DFT results

ion-pair production in the gas phase (e + GeF2Cl → GeFCl⁺ + F⁻ + e)
functional: CCSD(T)//ωB97X-D3(BJ)
remark: not checked against measurements
thermochemical threshold E_th(0 K): 10.47 eV

ion-pair production in the gas phase (e + TaCl3Br2 → TaCl2Br2⁺ + Cl⁻ + e)
functional: ωB97M-V//ωB97X-D3(BJ)
remark: not checked against measurements
thermochemical threshold E_th(0 K): 7.04 eV